DFT results

CoPt2Sn3 intermetallic (space group P63/mmc), (10-10) surface / the study of a molecule's splitting in DFT (RPBE, on a path from the gas that only a learned potential relaxed) (remark: on (10−10)) / barrier to splitting gaseous O2 in RPBE: 0.00 eV